DFT results

Ti4AlC2As [P-6m2], Si substituting for Al, 1 in 4
functional: r²SCAN
cell parameter a: 3.124 angstrom
unit-cell edge length c: 12.76 angstrom
average nearest-neighbor distance at the 12-coordinate dopant site: 2.972 angstrom
relative change in volume per atom: -1.027 %